r2SCAN+rVV10 run on adsorbed HfCl4 on bare amorphous Al2O3, coverage 0.90 × 10¹⁴ cm⁻², molecular state (remark: one small patch, and a learned potential made the glass; at best metastable, as a reacted form is lower in r2SCAN+rVV10) finished: closest bonding distance of adsorbate Cl to surface Al = 2.25 Å, closest bonding distance of adsorbate Hf to surface O = 2.13 Å, largest adsorption-induced change in Hf-Cl bond length = 0.277 Å
rev-vdW-DF2 run on atomic Cl adsorbed on Al-terminated θ-CuAl2(001) finished: shortest interfacial Cl–Al bond, adsorbate Cl to surface Al = 2.19 Å
rev-vdW-DF2 run on Ni(CH3CH(CH2)CH3)(tmeda)Cl adsorbed on Al/Ni-terminated NiAl(110), tmeda: tetramethylethylenediamine finished: shortest interfacial Cl–Al bond, adsorbate Cl to surface Al = 2.44 Å, intramolecular Ni–C bond length of the adsorbed species = 1.93 Å, r_max(C–C), adsorbate-internal bonds = 1.54 Å, longest Ni–N bond in the adsorbed species = 2.12 Å, longest C–N bond in the adsorbed species = 1.50 Å, intramolecular Ni–Cl bond length of the adsorbed species = 2.19 Å